Computed values

formula	space group	method	remark	energy of mixing from SiGe and SiC in the F-43m structure [meV/atom]
Si2GeC	P-4m2	MACE-MPA-0 (machine-learned potential)	doubtful: the cell and its end members may not have kept one structure	310.8
Si4GeC3	P-43m	DFT (PBEsol)	-	396.6